With DFT (PBEsol), we obtain for B2 MgY (starting from the Pmma phase) an energy relative to the CsCl type structure of 1.46 meV/atom, a Poisson's ratio (Hill average) of 0.279, a longitudinal speed of sound in a polycrystal of 4.543 km/s, a transverse speed of sound in a polycrystal of 2.514 km/s and an elastic Debye temperature of 279.5 K. Calculations on NbRu (P4/mmm) with DFT (PBE) (remark: doubtful: it includes the strain energy of another functional's geometry) yield an energy relative to the CsCl type structure of -25.85 meV/atom. Calculations on TlBi (No. 166) with PBEsol+D3 (remark: doubtful: it includes the strain energy of another functional's geometry) yield an energy relative to the CsCl type structure of -47.39 meV/atom. Calculations on B19 TiPt (Pmma) with DFT (r2SCAN) (remark: doubtful: it includes the strain energy of another functional's geometry) yield an energy relative to the CsCl type structure of -159.4 meV/atom.